Simulation summary

Ru2Co5Ge2Si2 [P3m1] | PBEsol | mass density 8.549 g/cm3 | mean nearest-neighbor separation 2.307 Å | a 3.932 Å | lattice parameter c 10.13 Å | mean first-shell distance ⟨R⟩ for the Co site 2.539 Å
Mn₃NCl₃ [Pm3̄m] | PBEsol | mass density 4.220 g/cm3 | mean nearest-neighbor separation 2.412 Å | a 4.823 Å | mean Mn-site bond distance (CN = 6) 2.412 Å
InNbO₄ [Cmmm] | PBEsol | mass density 6.099 g/cm3 | mean nearest-neighbor separation 2.001 Å | a 6.763 Å | cell parameter along the b axis 6.980 Å | lattice parameter c 3.135 Å | mean In-site bond distance (CN = 6) 2.155 Å
MgGeO2 [Cmc21] | rev-vdW-DF2 | mass density 4.445 g/cm3 | mean nearest-neighbor separation 1.943 Å | a 4.292 Å | cell parameter along the b axis 4.511 Å | lattice parameter c 9.952 Å | mean Mg-site bond distance (CN = 4) 2.119 Å
Pb₃ZrHf₂O₉ [P3̄m1] | PBE | mass density 9.299 g/cm3 | mean nearest-neighbor separation 2.238 Å | a 5.890 Å | lattice parameter c 7.214 Å | mean Hf-site bond distance (CN = 6) 2.076 Å
KBiTiO₄ [P4/nmm] | PBEsol | mass density 6.187 g/cm3 | mean nearest-neighbor separation 2.095 Å | a 3.811 Å | lattice parameter c 13.31 Å | mean Bi-site bond distance (CN = 9) 2.578 Å
Zr₄CP₄ [I4/mmm] | PBEsol | mass density 3.915 g/cm3 | mean nearest-neighbor separation 2.439 Å | a 4.585 Å | lattice parameter c 20.21 Å | mean first-shell distance ⟨R⟩ for the P site 2.616 Å
ordered Cd₀.₅Zn₀.₅Se [R3m] | PBEsol | mass density 5.547 g/cm3 | mean nearest-neighbor separation 2.489 Å | a 4.129 Å | lattice parameter c 20.42 Å | mean Se-site bond distance (CN = 4) 2.539 Å
ordered MgS₀.₅Se₀.₅ [P3m1] | PBEsol | mass density 2.731 g/cm3 | mean nearest-neighbor separation 2.478 Å | a 4.119 Å | lattice parameter c 6.606 Å | mean Mg-site bond distance (CN = 4) 2.509 Å
ordered Sc₀.₅Al₀.₅N [P4/mmm] | PBEsol | mass density 4.190 g/cm3 | mean nearest-neighbor separation 2.144 Å | a 3.032 Å | lattice parameter c 4.308 Å | mean Al-site bond distance (CN = 6) 2.147 Å
Ru₃CoNi₈ [Pmmm] | PBEsol | mass density 10.33 g/cm3 | mean nearest-neighbor separation 2.494 Å | a 3.534 Å | cell parameter along the b axis 3.565 Å | lattice parameter c 10.61 Å | mean Ru-site bond distance (CN = 12) 2.507 Å
BaSnTi2O7 [Imma] | r2SCAN | mass density 5.630 g/cm3 | mean nearest-neighbor separation 2.021 Å | a 6.910 Å | cell parameter along the b axis 7.366 Å | lattice parameter c 10.75 Å | mean Sn-site bond distance (CN = 2) 1.984 Å
HfMoN₂ [P6̄m2] | PBEsol | mass density 10.18 g/cm3 | mean nearest-neighbor separation 2.081 Å | a 3.604 Å | lattice parameter c 4.389 Å
CuPt-ordered In₀.₅Ga₀.₅Sb | PBE | mass density 5.343 g/cm3 | mean nearest-neighbor separation 2.740 Å | a 4.545 Å | lattice parameter c 22.31 Å | closest interatomic contact involving gallium 2.691 Å
PtCoNi₂Si₈ [P4mm] | PBE | mass density 5.931 g/cm3 | mean nearest-neighbor separation 2.352 Å | a 3.861 Å | lattice parameter c 11.20 Å | mean Pt-site bond distance (CN = 8) 2.501 Å
AlBiO₃ [R3̄] | PBE+D3(BJ) | mass density 6.769 g/cm3 | mean nearest-neighbor separation 1.948 Å | a 5.035 Å | lattice parameter c 19.04 Å | mean Al-site bond distance (CN = 6) 1.912 Å [experiment: AlBiO3 (perovskite, R3c): density = 8.201 g/cm³ (from unit-cell volume)]
NiAs-type PtBi | PBEsol | mass density 14.83 g/cm3 | mean nearest-neighbor separation 2.806 Å | a 4.364 Å | lattice parameter c 5.487 Å | mean Bi-site bond distance (CN = 6) 2.869 Å [experiment: a = 4.31, c = 5.49 Å (NiAs type)]
YGa₂InN₄ [I4̄m2] | PBEsol | mass density 7.108 g/cm3 | mean nearest-neighbor separation 2.062 Å | a 4.665 Å | lattice parameter c 8.570 Å | mean Ga-site bond distance (CN = 6) 2.219 Å
WNbSe₄ [P6̄m2] | PBE+D3(BJ) | mass density 8.011 g/cm3 | mean nearest-neighbor separation 2.564 Å | a 3.348 Å | lattice parameter c 12.65 Å | mean Nb-site bond distance (CN = 6) 2.580 Å
BaZnFeH₆ [F4̄3m] | PBEsol | mass density 4.817 g/cm3 | mean nearest-neighbor separation 1.797 Å | a 7.145 Å | mean Zn-site bond distance (CN = 12) 2.534 Å
InScAl₂S₆ [Cm] | r2SCAN | mass density 3.227 g/cm3 | mean nearest-neighbor separation 2.362 Å | a 15.68 Å | cell parameter along the b axis 3.753 Å | lattice parameter c 7.247 Å | angle β between the conventional lattice vectors a and c 101.4 °
Ga₂Al₃BAs₆ [P3m1] | PBE | mass density 4.269 g/cm3 | mean nearest-neighbor separation 2.383 Å | a 3.946 Å | lattice parameter c 19.64 Å | mean first-shell distance ⟨R⟩ for the As site 2.428 Å
rutile SnO₂ [P4₂/mnm], started as Pnnm | PBE | mass density 6.634 g/cm3 | mean nearest-neighbor separation 2.089 Å | a 4.827 Å | lattice parameter c 3.238 Å | closest interatomic contact involving tin 2.089 Å [experiment: density = 7 g/cm³ (cassiterite, synthetic), a = 4.742, c = 3.189 Å (tetragonal, powder, XRD Rietveld refinement)]
rutile TiO2 [P42/mnm] | PBEsol | mass density 4.276 g/cm3 | mean nearest-neighbor separation 1.943 Å | a 4.593 Å | lattice parameter c 2.940 Å | mean Ti-site bond distance (CN = 6) 1.954 Å [experiment: density = 4.17 g/cm³ (rutile, given as specific gravity), a = 4.58, c = 2.95 Å (rutile)]